formula, symmetry, theory, net magnetic moment μ [μB per atom]
trigonal Tl3Mn2VF9, P-3m1, r²SCAN+U, 0.2